formula  symmetry  case  theory  remark  result
SrCuSeF(100) surface  #129  4.0 Å film  SOGGA  doubtful: it includes the strain energy of another functional's geometry  γ_surf 0.6 J m-2
ordered Ta0.5Nb0.5C  #160  -  LAK  -  DOS within ~0.4 eV of E_F 0.326 states/eV per atom
ordered In0.5Al0.5P0.25Sb0.75(010) surface  #8  10.9 Å film  HSE06  -  ionisation energy 5.3 eV
half-Heusler MnRhSb  -  -  PBEsol  -  DOS within ~0.4 eV of E_F 0.607 states/eV per atom; spin polarisation in the vicinity of the Fermi level 20.61 %; largest atomic spin magnetic moment 3.439 μ_B
InCdTiCl6  #149  -  HSE06  -  heat of formation -1.5 eV atom⁻¹
ordered Hf0.5Ti0.5Ir2Ga  #65  -  r2SCAN  -  average volume per atom 15 Å^3/atom
Be4CdTe5(100) surface  #119  6.1 Å film  PBEsol  -  γ_surf 0.5 J m-2
Mg5ZnO6(110) surface  #115  4.0 Å film  HSE06  -  average nearest-neighbour interatomic distance 1.848 Å; distance between the top and bottom atomic planes of the slab 1.897 Å; shortest nearest-neighbor distance 1.793 Å
CsAlTe2  #140  -  HSE06  -  calculated VBM–CBM gap 2.8 eV
MnCoFe6Pt2Ni6  #8  -  SevenNet-0 (machine-learned potential)  -  heat of formation 0.0 eV atom⁻¹
ordered HgSe0.5Te0.5(110) surface  #31  12.0 Å film  HSE12s  -  ionisation energy 5.9 eV
CsAuSe3(001) surface  #15  14.1 Å film  HISS+SOC  -  ionisation energy 5.7 eV
K2Li2SeTe  P4mm  neutral Se-on-Te antisite, 48-atom cell, from the pure elements  HSE06  -  defect formation energy -0.4 eV
BaSrCdAs2(010) surface  #36  8.7 Å film  r2SCAN  -  ionisation energy 2.7 eV
TaNbN  P21/m  (010) surface, 4.6 Å film  r2SCAN  -  average nearest-neighbour interatomic distance 2.061 Å; distance between the top and bottom atomic planes of the slab 2.983 Å; shortest nearest-neighbor distance 1.993 Å
MnFeGe(010) surface  #59  3.8 Å film  LDA  -  work function 4.8 eV
YTiNbIr2(100) surface  #119  8.6 Å film  PBEsol  -  DOS within ~0.2 eV of E_F 1.009 states/eV per atom
Mg2RuGa3  #166  Zn_Ga, 1 in 12  r2SCAN+D3(BJ)  -  substitution energy E_sub 0.0 eV
RuNi5Cu2  #71  -  LDA  -  DOS within ~0.4 eV of E_F 1.596 states/eV per atom; spin polarisation in the vicinity of the Fermi level -1.84 %; largest atomic spin magnetic moment 0.049 μ_B
RuPS  P21/c  (001) surface, 10.8 Å film  HISS  -  electron affinity 4.7 eV
Al2S2Se  #12  atomically thin sheet, 4 layers  HSE06+D3  -  calculated VBM–CBM gap 3.0 eV
NaLi2AsO4  #31  N_O (site 2 of 3), 1 in 16  r2SCAN  -  substitution energy E_sub 5.1 eV
Ir8Rh2Co(001) surface  #12  5.8 Å film  r2SCAN  -  γ_surf 3.1 J m-2
Be2ZnTe3(010) surface  #9  18.3 Å film  PBEsol  -  ionisation energy 5.2 eV
NbNi5  #216  neutral Vac_Ni (6-fold site), 24-atom cell, Nb-rich  r2SCAN  -  defect formation energy 1.3 eV
CdBe2Se3  #9  -  HSE06  -  calculated VBM–CBM gap 3.4 eV
PdAuBi6  #148  neutral Au_Pd, 32-atom cell, from the pure elements  PBEsol  -  defect formation energy 0.5 eV
Y2Ta2C3  C2/m  (001) surface, 5.4 Å film  PBEsol  -  work function 3.9 eV
LaCuIn  #157  Ga_In, 1 in 9  HSE06  -  substitution energy E_sub 0.1 eV
NaAgZnCdIn2S6  #6  -  r2SCAN  -  average volume per atom 24 Å^3/atom
ordered Sb2Se1.5Te1.5(010) surface  #71  6.0 Å film  SevenNet-l3i5 (machine-learned potential)  -  γ_surf 0.1 J m-2
TiNbSi2As2  #99  vanadium-on-titanium substitution, 1 in 4  r2SCAN  -  DOS within ~0.4 eV of E_F 0.281 states/eV per atom